Simulation summary

formula, case, theory, remark, result
AlN, C–C defect pair (C_N–C_N), HSE06, another spin is within 0.1 eV, net spin moment at charge +2 0 μ_B
corundum (Al₂O₃), Ca–Zn defect pair (Ca_Al–Zn_Al), HSE06, the host may rearrange around Ca_Al–Zn_Al(+1), net spin moment at charge +1 1 μ_B